Calculated properties

According to r²SCAN, Sc2TiC2 [C2/m] has a reflectivity R(λ = 589 nm) of 40.61 %, a real refractive index (589 nm) of 2.981, an optical extinction coefficient at a wavelength of 589 nm of 2.056, a real refractive index (193 nm) of 1.613 and an optical extinction coefficient at a wavelength of 193 nm of 1.893.

At the r²SCAN level, Au₄PdY [R3m] shows a computed bandgap of 0.00 eV.

According to GGA-PBEsol, MnLi₂Cl₄ [I-42m] ((001) in-plane biaxial strain of +2.4%) has a mean atomic volume of 23.7 Å3/atom.

According to GGA-PBEsol, Sn₄GePb₃ [P3m1] has a mean atomic volume of 35.5 Å3/atom.

According to vdW-DF3-opt1, Ga₃Rh₄Sc [R-3m] has a density of states N(E) averaged over approximately E_F ± 0.2 eV of 0.318 states/eV per atom.

At the SevenNet-0 (machine-learned potential) level, Nb8Au [I4/mmm] shows a heat of formation of -0.04 eV per atom.

According to GGA-PBEsol, Ga₃PAs₂ [Immm] has a density of states N(E) averaged over approximately E_F ± 0.2 eV of 0.498 states/eV per atom.

At the PBEsol+DMFT level, MoTaSi₃C₅ [P3m1] shows a computed bandgap of 0.00 eV.

According to N12, CuNi₆Ge [P-6m2] (under uniaxial strain of +3% in the [1-100] direction, other dimensions fixed) has a computed bandgap of 0.00 eV.

At the r²SCAN level, PtSbS [P2₁3] (under 6 GPa pressure) shows a density of states N(E) averaged over approximately E_F ± 0.4 eV of 0.392 states/eV per atom.

According to MACE-MPA-0 (machine-learned potential), Zr₄NO [I4₁md] has an elastic stiffness coefficient c11 of 287.5 GPa, an elastic stiffness coefficient c12 of 125.6 GPa, an elastic stiffness coefficient c13 of 116.9 GPa, an elastic stiffness coefficient c33 of 274.2 GPa and an elastic stiffness coefficient c44 of 89.56 GPa.

At the DFT-LDA level, V₂Co₄Si₃Ge [Amm2] (remark: doubtful: it includes the strain energy of another functional's geometry) shows a heat of formation of -0.30 eV per atom.

At the HSE level, HfZrO₄ (HZO) [Cmmm] shows an incompressibility of 226 GPa.

According to PET-OMat-S (machine-learned potential), In3Ga5P7Sb [Pm] (remark: without LO-TO splitting) has a highest optical phonon frequency at Γ of 360 cm⁻¹.

At the PET-OMat-S (machine-learned potential) level, Cu2SnS2Te [Imm2] shows a heat of formation of -0.25 eV per atom.

According to HSE, Pd₂Cs₄Te₃Se [Cmc2₁] (Cm chemical order, 50% hetero-pairs) has a mean atomic volume of 37.2 Å3/atom.

At the PET-MAD-S 1.6 (machine-learned potential) level, CaGe2O5 [P-1] (+2% biaxial strain in the (010) plane) shows a strain-induced change in total energy of 8.001 meV atom⁻¹ and a mean biaxial stress (tension positive) of 5.479 GPa.

According to r²SCAN, BiNbO4 [Cmc21] has a heat of formation of -2.33 eV per atom.

According to GW (G0W0 from PBEsol), Sn₄Se₃SC₄N₄F₄ [Pm] ((001) in-plane biaxial strain of +0.75%) has a computed minimum direct band gap of 4.181 eV.

At the HSE level, Ru₃AgNi₂Pt₂ [Pmm2] (remark: doubtful: it includes the strain energy of another functional's geometry) shows an E − E(I4mm ordering) of -117.4 meV atom⁻¹.

According to HSE, AlGaY₂N₄ [C2/m] (uniaxial strain ε = +0.5% along [010]) has a computed minimum direct band gap of 2.777 eV, a strain-induced change in total energy of 0.108 meV atom⁻¹ and a uniaxial stress (tension positive) of 0.649 GPa.

At the r²SCAN level, Pb2CdSnTe4 [Imma] (Imma order with 46% unlike pairs) shows a D_calc of 7.394 g/cm³, an average nearest-neighbour interatomic distance of 3.145 Å, a unit-cell edge length a of 9.013 Å, a unit-cell parameter b of 9.032 Å and a c of 12.76 Å.

According to GGA-PBEsol, NbTiS₄ [C2/m] has a heat of formation of -1.06 eV per atom.

According to GGA-PBEsol, Ga3NAs2 [I-4m2] (+1.6% biaxial strain in the (001) plane, other dimensions held) has a strain-induced change in total energy of 5.874 meV atom⁻¹ and a mean biaxial stress (tension positive) of 3.138 GPa.